Computed values

Vacancy-mediated migration of Hf in Ni₂Al₃ (space group No. 164) (starting from Hf_Ni + V_Ni, lowest-energy pair with Hf moved to the Al site) was studied in r2SCAN, where its Hf magnetic moment in the lowest-energy configuration equals 0 Bohr magnetons, its ground-state relaxation volume equals 11.8 Å³, its shortest Hf–Ni interatomic distance in the most stable configuration equals 2.49 Å and its shortest Hf–Al interatomic distance in the most stable configuration equals 2.75 Å.